Computed values

- wurtzite GaN (P63mc, No. 186), substitutional ruthenium impurity at the gallium site, charge +2, spin 1/2, about Cs symmetry, nucleus: Ga with 4 N at 1.93 to 2.03 Å, 3.26 Å from the atom with the most spin: DFT-HSE06 e²qQ/h for ⁶⁹Ga 29.0 MHz, η_EFG 0.06, atomic spin population (Voronoi partitioning) 0.008 electrons, s-orbital spin population in the atom's PAW sphere 0.001 electrons, PAW-sphere p spin population of the atom 0.008 electrons, d contribution to the site's PAW-sphere spin magnetisation 0.002 electrons
- β-Ga2O3, defect pair of a substitutional calcium impurity at the gallium site and a substitutional chlorine impurity at the oxygen site, charge +1, spin 1/2, on the O site with 3 Ga at a mean 1.91 Å and the Ga site with 6 O at a mean 2.00 Å, about C1 symmetry, nucleus: Ga with 4 O at 1.83 to 1.87 Å, 4.32 Å from the atom with the most spin: DFT-HSE06 e²qQ/h for ⁶⁹Ga 15.6 MHz, η_EFG 0.89, atomic spin population (Voronoi partitioning) 0.001 electrons, PAW-sphere p spin population of the atom 0.001 electrons, d contribution to the site's PAW-sphere spin magnetisation 0.001 electrons
- bixbyite In2O3 (Ia-3, No. 206), defect pair of a substitutional gallium impurity at the indium site and the oxygen self-interstitial, charge +1, spin 1/2, on the In site with 6 O at a mean 2.19 Å, about C1 symmetry, nucleus: Ga with 6 O at 1.90 to 2.21 Å, part of the defect, 2.01 Å from the atom with the most spin: DD-PBE0 on HSE06 geometries e²qQ/h for ⁶⁹Ga 26.1 MHz, atomic spin population (Voronoi partitioning) -0.005 electrons
- wurtzite AlN (P63mc, No. 186), defect pair of a substitutional gallium impurity at the aluminum site and a substitutional lithium impurity at the aluminum site, charge +1, spin 3/2, about Cs symmetry, nucleus: Ga with 4 N at 1.92 to 1.96 Å, part of the defect, 3.8 Å from the atom with the most spin: PBEsol on HSE06 geometries e²qQ/h for ⁶⁹Ga 14.1 MHz, atomic spin population (Voronoi partitioning) 0.003 electrons
- rutile GeO2 (P42/mnm, No. 136), defect pair of a substitutional aluminum impurity at the germanium site and a substitutional gallium impurity at the germanium site, charge -1, spin 1/2, about Cs symmetry, nucleus: Ga with 6 O at 1.89 to 2.05 Å, part of the defect, 2.05 Å from the atom with the most spin: PBEsol on HSE06 geometries e²qQ/h for ⁶⁹Ga -12.7 MHz, atomic spin population (Voronoi partitioning) -0.004 electrons